CuInP2S6-type monolayer of CuGaP2S6 at the transition state of uniform polarization reversal, dipole up, D/ε0 applied along the layer normal, positive up, atoms held in place | DFT-PBEsol (remark: not checked against measurements) | energy relative to its polar form at -2 V/nm: 173.84 meV per 10-atom cell | energy relative to its polar form at -1 V/nm: 181.03 meV per 10-atom cell | energy relative to its polar form at -0.4 V/nm: 185.42 meV per 10-atom cell | energy relative to its polar form at 0 V/nm: 188.37 meV per 10-atom cell | energy relative to its polar form at 0.4 V/nm: 191.35 meV per 10-atom cell | energy relative to its polar form at 1 V/nm: 195.87 meV per 10-atom cell
CuInP2S6-type monolayer of CuBiP2Se6 at the transition state of uniform reversal with its dipole like the polar form's, dipole up, D/ε0 applied along the layer normal, positive up, atoms held in place | DFT-PBEsol (remark: not checked against measurements) | energy relative to its polar form at -2 V/nm: 30.42 meV per 10-atom cell | energy relative to its polar form at -1 V/nm: 33.47 meV per 10-atom cell | energy relative to its polar form at -0.4 V/nm: 35.35 meV per 10-atom cell | energy relative to its polar form at 0 V/nm: 36.62 meV per 10-atom cell | energy relative to its polar form at 0.4 V/nm: 37.90 meV per 10-atom cell | energy relative to its polar form at 1 V/nm: 39.85 meV per 10-atom cell
CuInP2S6-type monolayer of CuGaP2Se6 at the transition state of uniform reversal with its dipole opposite to the polar form's, dipole up, D/ε0 applied along the layer normal, positive up, atoms held in place | DFT-PBEsol (remark: not checked against measurements) | energy relative to its polar form at -2 V/nm: 16.13 meV per 10-atom cell | energy relative to its polar form at -1 V/nm: 23.63 meV per 10-atom cell | energy relative to its polar form at -0.4 V/nm: 28.19 meV per 10-atom cell | energy relative to its polar form at 0 V/nm: 31.26 meV per 10-atom cell | energy relative to its polar form at 0.4 V/nm: 34.35 meV per 10-atom cell | energy relative to its polar form at 1 V/nm: 39.02 meV per 10-atom cell